Formula & Symmetry & Theory & Result \\
\hline
tetragonal SmIr$_4$B$_4$ & #86 & r2SCAN meta-GGA & density of states at the Fermi level with spin-orbit coupling 0.26 per eV per atom \\
FeMnS$_{2}$ & P$\bar{4}$m2 & r2SCAN+rVV10 shifted to the HSE06 gap & n(E ⊥ c) at 589 nm 2.92; refractive index n$_{c}$ at 589 nm 2.29 \\
ZnBi$_{2}$Cs$_{2}$Se$_{5}$ & Pnma & r2SCAN+SOC & spin-orbit-induced spin splitting in the valence band 0.00 meV; valence-band spin-splitting coefficient α 0.00 eV Å; conduction-band spin splitting Δ$_{c}$ 0.00 meV; CB spin-splitting coefficient α 0.00 eV Å \\
InCa$_{2}$LiGe$_{2}$ & Pnma & r2SCAN meta-GGA & shear modulus of elasticity 42.3 GPa; elastic modulus (E) 98.3 GPa; Poisson ratio (ν) 0.16; mass per unit volume 4.28 g/cm3; bulk modulus under hydrostatic loading 48.2 GPa; universal elastic anisotropy (A$_{U}$) 0.07 \\
eta-Mn$_{3}$W$_{3}$C & - & r2SCAN meta-GGA & mean Bader effective charge Q$_{B}$ of W 0.54 e; mean Bader effective charge Q$_{B}$ of Mn 0.07 e; mean Bader effective charge Q$_{B}$ of C -1.81 e \\
HgCsPo & Immm & r2SCAN+rVV10 & principal EFG component V$_{zz}$ at the Cs site -2.89 ×10²¹ V/m²; η of the EFG at Cs 0.90; magnitude of C$_{Q}$(Cs) 0.240 MHz; highest NQR transition frequency for Cs 0.047 MHz; principal EFG component V$_{zz}$ at the Po site -63.7 ×10²¹ V/m²; η of the EFG at Po 0.89 \\
Ag$_{2}$GeTe$_{4}$ & I$\bar{4}$2m & r2SCAN+rVV10 & optical absorption per unit volume of a small spherical particle in water between 400 and 700 nm 19 μm²/μm³; optical absorption per unit volume of a small spherical particle in water between 700 and 1350 nm 14 μm²/μm³ \\
PuRb$_{3}$Cl$_{6}$ & P2$_{1}$/c & r2SCAN+U & valence band edge splitting ΔE$_{v}$ between spin channels 1.94 eV; opposite-spin CBM relative to the overall CBM 1.68 eV \\